Computed values

We ran r2SCAN+rVV10 on a surface F atom (bonded to 2 Hf; 0.1 Å above the adsorbate-free surface's top heavy atom; one of 2 alike) beside reacted F2 (split into 2 × F (on Hf)) on fluorinated (-111) facet of m-HfO2 (θ_F = 18.3 nm⁻²) (surface coverage 0.76 nm⁻²) (remark: the surface is metastable, as it has a lower form; other products may be lower) and found that its length of the shortest fluorine–hafnium bond is 2.08 Å and its length of the longest fluorine–hafnium bond is 2.16 Å.